First-principles data

Mg5NiIn in P4/mmm, +1.5% biaxial strain in the (001) plane, other dimensions held by DFT (r2SCAN) => mean NN distance 2.802 Å, shortest In nearest-neighbour distance 3.107 Å, longest In bond length in the first coordination shell 3.210 Å
rhombohedral FrCrS2 in #166 by hybrid DFT (HSE06) => Debye temperature ΘD from the average sound velocity 284.3 K
YCo5 in P6/mmm, -1% uniaxial strain along [11-20] by SevenNet-0 (machine-learned potential) => energy relative to the unstrained structure 0.501 meV atom⁻¹, uniaxial normal stress (compression negative) -1.162 GPa
rhombohedral RbBaCl3 in #148, using the RbPbCl3 cell parameters by hybrid DFT (HSE06) => mean NN distance 3.025 Å, avg. NN distance at the Ba site (6 neighbors) 3.022 Å
trigonal KMgIrCl6 in #149 by DFT (r2SCAN) => formation energy -1.5 eV/atom
monoclinic C12Cl8AuN5O3 in #5 by rVV10 (remark: without LO-TO splitting) => top zone-centre optical mode 2226 cm-1
rhombohedral Sr4O3 in #166, 4 GPa by DFT (LDA) => electronic density of states near the Fermi level (within about 0.2 eV) 0.347 states/eV per atom
CdSiP2 chalcopyrite by DFT (LDA) => harmonic average of the effective mass of holes over crystal directions 0.252 m₀; vs experiment: hole mass = 0.7 m_e (chalcopyrite)
tetragonal Al7PSb6 in #119 by DFT-PBEsol => average electron effective mass 0.21 m₀
trigonal SrPb2Te3 in #164 by MN15-L => average electron effective mass 0.20 m₀
tetragonal Ca3Ag2Ga in #123 by PET-OMat-S (machine-learned potential) => Voigt–Reuss–Hill shear modulus 19.92 GPa, E_Hill 50.61 GPa, elastic stiffness constant C11 56.92 GPa, elastic stiffness constant C12 24.96 GPa, elastic stiffness constant C13 27.72 GPa, elastic stiffness constant C33 56.33 GPa
monoclinic CaMgAg2Au3 in #5 by r2SCAN+SOC => theoretical bandgap energy 0.0 eV